First-principles data

We ran r²SCAN on r²SCAN+rVV10 geometries on the reaction Si-C + CH3OH → Si-OCH3 + H-C of one molecule with one Si-C bond in non-crystalline SiBCN with 8 atom % H (represented by Si₂₈B₂₄N₅₄C₈H₁₀) (a single typical 1.9 Å bond between the attacked Si (bound to 2 N, 2 C) and the leaving C (bound to 2 B, 2 Si, angles to the bond 95°, 115°, 130°)) (remark: barely checked against measurements; the glass is a bond-switching model; other bonds change too; this glass's gap and easiest reactions may be those of defects; probably about 0.2 eV too low, to judge by coupled cluster on molecules; includes the molecule's move from another atom, where it may react more easily; the attacked bond doesn't fully break) and found that its activation barrier ΔE‡ referenced to the molecule's most stable precursor state at the bond is 2.62 eV.
We ran DD-RSH-CAM on a Bi-for-Zn substitution in ordered Mg₀.₁₂₅Zn₀.₈₇₅Se [F4̄3m] (ordered alloy, Wyckoff position 4b, coordinated by 4 Se at an average distance of 2.47 Å) (remark: spin-orbit coupling matters here, and is left out; a lower state may be missing) and found that its (+/0) CTL above the VBM is 2.45 eV, its (+/0) CTL below the CBM is 0.75 eV, its (0/-) CTL above the VBM is 3.05 eV and its (0/-) CTL below the CBM is 0.16 eV.
When a Ti-for-Si substitution adjacent to an As-for-Si substitution in 4H-SiC [P6₃mc] (4H polytype, charge 0, spin 1/2, on the hexagonal site of Si and the quasi-cubic site of Si, about Cs symmetry, nucleus: Si with 4 C at 1.83 to 1.90 Å, 3.11 Å from the atom with the most spin, mean of 2 alike) is calculated with DD-PBE0 on HSE06 geometries (remark: rough, as it's sensitive to the k-mesh; the isotropic part lacks core polarization), the ²⁹Si isotropic hyperfine coupling constant is -22.5 MHz and the ²⁹Si anisotropic hyperfine parameter b (with A∥ = a + 2b) is -1.18 MHz.
We ran LAK ΔSCF on r²SCAN geometries on a Ga atom (neighbours O at 1.82, 1.82, 1.85 and 1.86 Å; nearest metal Zn at 2.89 Å) in amorphous In-Ga-Zn oxide (In:Ga:Zn = 1:2:1) (defect-free, quenched sample 8) (remark: not checked against measurements; a learned potential made the glass) and found that its Ga 2p chemical shift in binding energy, referenced to the average of all Ga sites in the defect-free film is -0.26 eV.
When an O atom (bonded to Ru, and to In of the surface; one of 2 alike) of intact adsorbed RuO4 on clean (110) surface of InP (surface concentration Γ = 0.68 nm⁻²) is calculated with r²SCAN ΔSCF on r²SCAN+rVV10 geometries (remark: its lab check passed, but had no case like this; partly dissociated, with a bond stretched by over 18%; at best metastable, as a reacted form is lower; less sure, as electrons probably drifted into a level that the hole pulls down), the O 1s BE (vs. E_vac of the adsorbate-free surface, one-point calibration to experiment) is 534.90 eV.
When an O atom (bonded to 1 In and 3 Zn; 3.89 Å from the defect) at an O vacancy (charge +2; the missing O was bonded to 2 In and 1 Zn; nearest metals In at 2.1 Å, Zn at 2.2 Å, In at 2.3 Å, Zn at 2.6 Å and Zn at 3.2 Å) in amorphous oxide of In and Zn in the atomic ratio 1:2 is calculated with LAK on r²SCAN geometries (remark: such values missed their lab check; a learned potential made the glass), the C_Q (e²qQ/h) of ¹⁷O is 2.93 MHz.
When the oxygen-vacancy–hydrogen complex near the interface of m-HfO₂(001) grown on a-SiO₂ (defect depth 0.2 Å from interface 1, host m-HfO₂) is calculated with DFT (r2SCAN) (remark: one site in one model; the passivant doesn't stay bonded at the defect; the defect moves or rebonds away from this site; includes a wider rearrangement of the stack; its depth differs with its charge; the same calculation in HSE06 missed its lab check), the +3/+1 transition energy with respect to the valence-band top of monoclinic HfO₂ is 2.71 eV.
We ran r²SCAN+rVV10 on the band of the bend of CH bonded to two C and O (mixed with the C-C stretch of CH3 bonded to C; the lower in wavenumber of 2 such; one mode per cell) at the reacting site after the step AlMe2(OiPr) → AlMe(OiPr)* + Me* on pristine Mo(110) slab (1.1 nm² surface cell) (remark: such values missed their lab check in r2SCAN+rVV10; the product may have lower forms) and found that its ω_harm is 1301 cm⁻¹.
When a W-for-Sb substitution in orthorhombic Sb₂Se₃ (4c Wyckoff site, 5 Se neighbors, mean distance 2.84 Å) is calculated with r²SCAN+rVV10 (remark: the spin is unsure; a lower state may be missing), the number of unpaired electrons in the +3 charge state is 0.0, the number of unpaired electrons in the +2 charge state is 1, the number of unpaired electrons in the +1 charge state is 2 and the number of unpaired electrons in the 0 charge state is 3.
We ran ωB97X-D3(BJ) on the transition state of the gas-phase protolysis Ni(CH2CHCH2)2 + HBr → Ni(CH2CHCH2)Br + CH3CHCH2 (singlet path) and found that its magnitude of the imaginary wavenumber is 714 cm⁻¹, its Ni–H distance for the extra bond between the two reactants is 1.68 Å, its Mayer bond order of the extra nickel–hydrogen bond connecting the two reactant fragments is 0.23 and its Hirshfeld group charge Q of the atoms originating from the first reactant is 0.11 e.
We ran hybrid DFT (HSE06) on a regular Al-O bond in the near-interface region of Al₂O₃ on the (001) surface of Ge (0.9 Å into the amorphous Al2O3 from interface 1, the upper (001) face of Ge against Al2O3, total charge 0, reaction: Al-O + H2O → Al-OH + H-O) (remark: one path at one site in one model; an end point may not be fully relaxed; more than one step, with one saddle converged; not checked against measurements) and found that its ETS − E(site⁰) − E(H₂O, gas) is 0.36 eV.
We ran r²SCAN+rVV10 on tetragonal (P42/nmc) ZrO2 with Zn on 6.25% of the cation sites and Mo on 6.25% of the cation sites (stress-free, one quasi-random Zr28Zn2Mo2O64 cell) (remark: the tetragonal cell is distorted, and is tetragonal only on average) and found that its O effective coordination number is 3.1 and its d_mean(O), bond length is 2.102 Å.
We ran hybrid DFT (HSE06) on Si dangling bond with two Si and one O back bonds near the Si(001)/HfO₂ interface (0.4 Å into the Si from interface 1, the upper (001) face of Si against HfO2, total charge 0, reaction: Si-H + NH3 → Si-NH2 + H2) (remark: one path at one site in one model; the products have a lower arrangement; not checked against measurements) and found that its energy of the final state with respect to the neutral passivated site alone and a free NH₃ molecule is 0.42 eV.
When the reaction Ga(CH3)2* + H* → GaCH3* + CH4(g) (elimination from an adsorbed fragment; the group's CH3 leaves with the other site's H) at the two atoms of one dimer (Ge-Ga(CH3)2 and Ge-H) on otherwise H-covered Si(001)-2×1 (2.36 nm² cell) is calculated with HSE06-D3(BJ)//r²SCAN+rVV10 (remark: its k-points omit Γ, so the gap may be too wide), the slab LUMO energy relative to vacuum after the reaction step (any gaseous product removed) is -2.99 eV.
When an O atom (bonded to 4 Zn; 3.64 Å from the defect) at an O vacancy holding one H (charge +1; as H on metal; the missing O was bonded to 1 Ga and 3 Zn; nearest metals Ga at 1.7 Å, Zn at 2.2 Å, Zn at 2.3 Å, Zn at 2.6 Å and Zn at 3.4 Å) in amorphous oxide of Ga and Zn in the atomic ratio 1:2 is calculated with DFT (r2SCAN) (remark: not checked against measurements; a learned potential made the glass; without the cell's charged background, about 0.2 eV higher per unit of positive charge; with the core hole its sign may differ), the initial-state contribution to the O 1s binding energy shift from the average over O atoms in the defect-free film is 0.10 eV and the ΔEB(O 1s, initial state) with respect to the same site in the defect-free cell is 0.09 eV.
We ran DFT (r2SCAN) on tetragonal (P42/nmc) Hf₀.₅Zr₀.₅O₂ with Se on 6.25% of the anion sites (relaxed lattice parameters and positions (zero stress), one Hf₁₆Zr₁₆O₆₀Se₄ SQS, no configurational averaging) (remark: the same calculation in r2SCAN+rVV10 missed its lab check; the tetragonal cell is distorted, and is tetragonal only on average; linear only in small fields) and found that its orientationally averaged static dielectric constant, clamped cell is 46.3, its smallest principal static relative permittivity, strain-clamped is 21.3, its intermediate principal static dielectric constant at constant strain is 44.3 and its greatest principal value of the static relative permittivity tensor at zero strain change is 73.2.